[rVV10] VSn4Te10 (P-3m1), -2% [11-20] uniaxial strain: average lateral strain = 1.134 %
[r2SCAN] Nb2PtCo3 (R-3m), +1% [1-100] uniaxial strain: average lateral strain = -0.294 %
[r2SCAN] Nb3B2 (P4/mbm), +2% [110] uniaxial strain: average lateral strain = -0.449 %
[r2SCAN] Sc3CoGa3Ge2 (P-62m), -1.5% uniaxial strain along [1-100]: average lateral strain = 0.356 %
[PBEsol] AlB4Sb3As2 (R3m), +1.5% [11-20] uniaxial strain (remark: doubtful: the cells may differ in a second way, such as a distortion that only some of them made, so their differences needn't come from the stated change): average lateral strain = -0.307 %
[r2SCAN] Cu2NbVO6 (R3), -1.5% [0001] uniaxial strain: average lateral strain = 0.332 %
[PBEsol] NiO (R-3m), +0.75% uniaxial strain along [1-100]: average lateral strain = -0.283 %
[PBEsol] GdGa2 (P6/mmm), +3% [1-100] uniaxial strain: average lateral strain = -0.947 %
[HSE06] PbSn2Mg2Te5 (I4mm), +3% [110] uniaxial strain: average lateral strain = -0.268 %
[r2SCAN] Ba2IrNiZn6 (R-3m), -2% [1-100] uniaxial strain: average lateral strain = 0.776 %
[r2SCAN] Ir2Rh3Ag (P3m1), -0.75% [0001] uniaxial strain: average lateral strain = 0.217 %
[r2SCAN] HfPdAg (I4mm), -1% [110] uniaxial strain: average lateral strain = 0.260 %
[r2SCAN+D3(BJ)] Ga7AlTe2Se6 (P3m1), +2% uniaxial strain along [1-100]: average lateral strain = -0.436 %
[PBEsol] Ir3Co (I4/mmm), +1% [001] uniaxial strain: average lateral strain = -0.299 %
[PBEsol] Cs3Cl2Br (P-6m2), +0.8% [0001] uniaxial strain: average lateral strain = -0.270 %
[PBEsol] CoNi3Cu2 (P3m1), -1.2% [11-20] uniaxial strain: average lateral strain = 0.354 %
[r2SCAN] AgCu (R-3m), +1.5% [0001] uniaxial strain: average lateral strain = -0.402 %
[r2SCAN] Sr2Pd3ZnGe4 (P-4m2), +0.5% uniaxial strain along [001]: average lateral strain = -0.192 %
[r2SCAN] CaIr2In2 (I4/mmm), +1% uniaxial strain along [001]: average lateral strain = -0.462 %
[r2SCAN] Sc2TiZnN (P4/mmm), -1.5% [001] uniaxial strain: average lateral strain = 0.321 %
[r2SCAN] CoPt2Ni3Si6 (P4mm), +1% uniaxial strain along [110]: average lateral strain = -0.183 %
[HSE06] BaBi2Al2O7 (R32), -3% [0001] uniaxial strain: average lateral strain = 0.519 %
[r2SCAN] Al2Ga2N3As (P3m1), -2.4% [0001] uniaxial strain: average lateral strain = 0.680 %
[r2SCAN] Ti2AlN (P63/mmc), +1.6% uniaxial strain along [0001]: average lateral strain = -0.347 %